crystal  space group  case  method  result
21R-carborundum  R3m  uniaxial strain ε = +3.6% along [1-100]  Tersoff (force field)  energy difference ΔE with respect to the unstrained lattice 18.25 meV per atom; uniaxial tensile stress (negative in compression) 15.60 GPa
perovskite potassium trifluoromagnesate  Pm-3m  applied [001]–[110] shear of +3.38%  PET-MAD-S 1.6 (machine-learned potential)  energy difference ΔE with respect to the unstrained lattice 2.283 meV per atom; shear component of the stress tensor 1.719 GPa
orthorhombic AlInGa2As3Sb  Amm2  (001) biaxial strain, ε = +1.5%  DFT (r2SCAN)  energy difference ΔE with respect to the unstrained lattice 3.441 meV per atom; average in-plane stress (σxx + σyy)/2 (tensile > 0) 1.402 GPa
SrMg2P2  P-3m1  +0.8% uniaxial strain along [0001]  DFT (LDA)  energy difference ΔE with respect to the unstrained lattice 0.420 meV per atom; uniaxial tensile stress (negative in compression) 0.763 GPa
tetragonal tantalum tetratelluride  P4/mcc  applied [110]–[001] shear of +2.25%  hybrid DFT (HSE06)  energy difference ΔE with respect to the unstrained lattice 0.719 meV per atom; shear component of the stress tensor 0.343 GPa
trigonal Ge5Si  P3m1  uniaxial strain ε = -0.8% along [0001]  DFT (r2SCAN)  energy difference ΔE with respect to the unstrained lattice 0.794 meV per atom; uniaxial tensile stress (negative in compression) -1.320 GPa
GaS  R-3m  -1% uniaxial strain along [0001]  r2SCAN+D3(BJ)  energy difference ΔE with respect to the unstrained lattice 0.466 meV per atom; uniaxial tensile stress (negative in compression) -0.503 GPa
chalcopyrite silver gallium ditelluride  -  (110) biaxial strain, ε∥ = +3%, ε⊥ = 0  PET-OMat-S (machine-learned potential)  energy difference ΔE with respect to the unstrained lattice 15.23 meV per atom; average in-plane stress (σxx + σyy)/2 (tensile > 0) 2.382 GPa
tetragonal TaAu  P4/nmm  uniaxial strain ε = -1.2% along [100]  PET-OMAD-S (machine-learned potential)  energy difference ΔE with respect to the unstrained lattice 1.717 meV per atom; uniaxial tensile stress (negative in compression) -2.683 GPa
trigonal Pt3CuAl2  P3m1  (0001) biaxial strain, ε∥ = +3.6%, ε⊥ = 0  PET-MAD-S 1.6 (machine-learned potential)  energy difference ΔE with respect to the unstrained lattice 40.32 meV per atom; average in-plane stress (σxx + σyy)/2 (tensile > 0) 10.85 GPa
BNbO4  F-43m  +1% biaxial strain in the (001) plane  DFT (PBEsol)  energy difference ΔE with respect to the unstrained lattice 1.318 meV per atom; average in-plane stress (σxx + σyy)/2 (tensile > 0) 1.155 GPa
cubic molybdenum  Im-3m  uniaxial strain ε = -3% along [001]  PET-MAD-S 1.6 (machine-learned potential)  energy difference ΔE with respect to the unstrained lattice 11.99 meV per atom; uniaxial tensile stress (negative in compression) -8.249 GPa